First-principles data

Crystal; System; Method; Remark; Net spin on the atom (in its Voronoi cell) [electrons]
4H-silicon carbide; defect pair of a gallium atom occupying a silicon lattice site and a magnesium atom occupying a silicon lattice site, 4H polytype, charge -1, spin 1, on the hexagonal site of Si and the quasi-cubic site of Si, about C1 symmetry, nucleus: Si with 4 C at 1.81 to 1.89 Å, 1.81 Å from the atom with the most spin; r2SCAN on HSE06 geometries; the ground state is unsure; 0.002
monoclinic hafnia; defect pair of a fluorine atom occupying an oxygen lattice site and an yttrium atom occupying a hafnium lattice site, charge -1, spin 1/2, on the O site with 3 Hf at a mean 2.08 Å, about C1 symmetry, nucleus: Hf with 6 O at 2.07 to 2.27 Å and 1 F at 2.16 Å, with the most spin; DD-PBE0 on HSE06 geometries; -; 0.280